1. alpha-quartz GeO2, substitutional gold impurity at the germanium site (Au_Ge): DD-RSH-CAM (remark: this charge state isn't settled) closest gold–oxygen distance, charge state +5 1.88 Å, Δr(Au) from the lattice site, q = +5 2.00 Å
2. ferroelectric LiTaO3 [R3c, no. 161], substitutional gold impurity at the lithium site (Au_Li): r²SCAN closest gold–oxygen distance, charge state +4 2.00 Å, Δr(Au) from the lattice site, q = +4 0.26 Å, closest gold–oxygen distance, charge state +3 2.03 Å, Δr(Au) from the lattice site, q = +3 0.19 Å, closest gold–oxygen distance, charge state 0 2.16 Å, Δr(Au) from the lattice site, q = 0 0.65 Å
3. ferroelectric LiNbO3 [R3c, no. 161], interstitial gold atom (Au_i): r²SCAN (remark: the guest may have taken a host atom's site) closest gold–oxygen distance, charge state +5 2.00 Å, closest gold–oxygen distance, charge state +3 2.02 Å, closest gold–oxygen distance, charge state +1 2.06 Å
4. ordered Mg0.5Zn0.5O [Pmc2_1, no. 26], substitutional gold impurity at the zinc site (Au_Zn), ordered alloy: DD-RSH-CAM closest gold–oxygen distance, charge state +3 1.95 Å, Δr(Au) from the lattice site, q = +3 1.14 Å, closest gold–oxygen distance, charge state +2 1.98 Å, Δr(Au) from the lattice site, q = +2 0.46 Å, closest gold–oxygen distance, charge state +1 2.01 Å, Δr(Au) from the lattice site, q = +1 0.44 Å